Crystal, Theory, Remark, "Site-to-site spread (SD) of the occupied H Kohn-Sham eigenvalue, charge state -1 [eV]"
interstitial H in amorphous In-Sb-O with an In/Sb atomic ratio of 5/1, HSE06 (relaxed in HSE06), a learned potential made the glass; probably too shallow; leaves out levels buried in the valence band, 0.19